According to r2SCAN+rVV10, NiAuTe2 [R-3m] has a sizes of spin moments (with spin-orbit coupling, Ni) of 0.72 μB.
At the r2SCAN+rVV10 level, CuAu2F8 [P-1] shows a sizes of spin moments (with spin-orbit coupling, Cu) of 0.76 μB and a net spin moment (with spin-orbit coupling) of 1.00 μB per formula unit.
At the r²SCAN level, PaTcPO [P4/nmm] shows a sizes of spin moments (with spin-orbit coupling, Pa) of 0.45 μB and a net spin moment (with spin-orbit coupling) of 0.72 μB per formula unit.
According to r2SCAN+rVV10, In2UTe3 [C2/m] has a sizes of spin moments (with spin-orbit coupling, U) of 2.19 μB and a net spin moment (with spin-orbit coupling) of 2.09 μB per formula unit.
According to r²SCAN, Zr3Ti2Au3 [P6_3/mcm] has a sizes of spin moments (with spin-orbit coupling, Zr) of 0.18 μB, a sizes of spin moments (with spin-orbit coupling, Ti) of 0.32 μB and a net spin moment (with spin-orbit coupling) of 1.85 μB per formula unit.
According to r2SCAN+U, NaPu4Br10 [I4/m] has a sizes of spin moments (with spin-orbit coupling, Pu) of 5.34 μB and a net spin moment (with spin-orbit coupling) of 22.49 μB per formula unit.
According to r²SCAN, Ba2MgSbO6 [Fm-3m] has a sizes of spin moments (with spin-orbit coupling, O) of 0.16 μB and a net spin moment (with spin-orbit coupling) of 1.00 μB per formula unit.
At the r²SCAN level, MnCrNbTe4 [Cm] shows a sizes of spin moments (with spin-orbit coupling, Mn) of 4.21 μB, a sizes of spin moments (with spin-orbit coupling, Cr) of 3.13 μB and a sizes of spin moments (with spin-orbit coupling, Nb) of 1.08 μB.
According to r2SCAN+U, Ra2CuO3 [Immm] has a sizes of spin moments (with spin-orbit coupling, Cu) of 0.48 μB.
At the r²SCAN level, Pt2MnGa [P4/mmm] shows a sizes of spin moments (with spin-orbit coupling, Mn) of 4.02 μB.
According to r²SCAN, HfTi4Rh [C2/m] has a sizes of spin moments (with spin-orbit coupling, Ti) of 0.28 μB.
At the r²SCAN level, Fr2AmO2F4 [C2/m] shows a sizes of spin moments (with spin-orbit coupling, Am) of 2.45 μB, a sizes of spin moments (with spin-orbit coupling, O) of 0.15 μB and a net spin moment (with spin-orbit coupling) of 2.87 μB per formula unit.